When trigonal TlCoAsCl6 (#149) is calculated with r²SCAN+U+rVV10, the magnetic moment is 0.33 μB/atom.
We ran r²SCAN on Na3Ca2US6 (C2/m) and found that its magnetic moment is 0.00 μB/atom.
When tetragonal MnPt2Au intermetallic (#139) is calculated with r²SCAN, the magnetic moment is 0.00 μB/atom.
We ran r²SCAN on orthorhombic La2Co2In intermetallic (#55) and found that its magnetic moment is 0.00 μB/atom.
We ran r²SCAN on TiNb3 (P4/mmm) and found that its magnetic moment is 0.00 μB/atom.
When CsAmSe2 (P63/mmc) is calculated with r²SCAN+rVV10, the magnetic moment is 1.50 μB/atom.
We ran r²SCAN+U on MnF3 (C2/c) and found that its magnetic moment is 1.00 μB/atom.
We ran r²SCAN+rVV10 on Na2Bi2PaSe6 (C2/m) and found that its magnetic moment is 0.09 μB/atom.
When Cr4AlB6 MAB phase is calculated with r²SCAN, the magnetic moment is 0.25 μB/atom.
When triclinic CrB6H16 (#2) is calculated with r²SCAN+rVV10, the magnetic moment is 0.17 μB/atom.
When K2La2USe6 (C2/m) is calculated with r²SCAN+rVV10, the magnetic moment is 0.00 μB/atom.
We ran r²SCAN on Mn2Pd8Te (C2/m) and found that its magnetic moment is 0.00 μB/atom.
When trigonal RbCr(SeO4)2 (#147) is calculated with r²SCAN, the magnetic moment is 0.00 μB/atom.
We ran r²SCAN+U on CeMnO(AsO4) (C2/c) and found that its magnetic moment is 0.75 μB/atom.
We ran r²SCAN on tetragonal HfTi5In4 intermetallic (#123) and found that its magnetic moment is 0.00 μB/atom.
We ran r²SCAN on tetragonal Nb2CrMn intermetallic (#123) and found that its magnetic moment is 0.18 μB/atom.
We ran r²SCAN+rVV10 on C6H4Cl2CuN2S (P21/m) and found that its magnetic moment is 0.00 μB/atom.
We ran r²SCAN on BaSr2RuO6 (P21/c) and found that its magnetic moment is 0.20 μB/atom.
When tetragonal TlSr4Al2O9 (thallium strontium aluminum oxide) (#139) is calculated with r²SCAN, the magnetic moment is 0.03 μB/atom.
We ran r²SCAN+U+rVV10 on K2CdVCl6 (Fm-3m) and found that its magnetic moment is 0.00 μB/atom.
We ran r²SCAN on cubic NbFe4Ag intermetallic (#216) and found that its magnetic moment is 1.39 μB/atom.
When monoclinic CuMg2WO6 (copper magnesium tungsten oxide) (#14) is calculated with r²SCAN, the magnetic moment is 0.00 μB/atom.
When RbGdTe4 (P4/nbm) is calculated with r²SCAN+rVV10, the magnetic moment is 0.00 μB/atom.
When monoclinic RbNpF5 (rubidium neptunium fluoride) (#15) is calculated with r²SCAN, the magnetic moment is 0.00 μB/atom.
When cubic VWCr2 intermetallic (#225) is calculated with r²SCAN, the magnetic moment is 0.17 μB/atom.
We ran r²SCAN+U on triclinic Na6Cu9(PO4)8 (#2) and found that its magnetic moment is 0.02 μB/atom.
When Cr2VS4 (Cm) is calculated with r²SCAN, the magnetic moment is 0.00 μB/atom.
When orthorhombic Sc6HfIn5 intermetallic (#71) is calculated with r²SCAN, the magnetic moment is 0.23 μB/atom.
We ran r²SCAN on Y4Mg3Pd (P4/mmm) and found that its magnetic moment is 0.00 μB/atom.
We ran r²SCAN+rVV10 on orthorhombic FrLaMnTe3 (francium lanthanum manganese telluride) (#63) and found that its magnetic moment is 0.00 μB/atom.
When monoclinic Sr8AgZn2 intermetallic (#12) is calculated with r²SCAN, the magnetic moment is 0.00 μB/atom.
We ran r²SCAN on rhombohedral K3Tl3CoO8 (potassium thallium cobalt oxide) (#166) and found that its magnetic moment is 0.07 μB/atom.